r²SCAN predicts that Cu2CdGeSSe3 in Cm has a V/N of 22.2 Å3/atom. GGA-PBEsol predicts that thallium cobalt trichloride in P6$_3$/mmc, #194 has a V/N of 22.6 Å3/atom. TM predicts that NaLiScSbS$_4$ in P2/m, #10 has a V/N of 19.8 Å3/atom. r²SCAN predicts that Ba$_3$AlInO$_6$ in Cmcm, #63 has a V/N of 16.0 Å3/atom.